Computed values

With PET-MAD-S 1.6+D3(BJ) (machine-learned potential), we obtain for PoSe2 (space group No. 12) an atomic volume of 29.2 A^3/atom.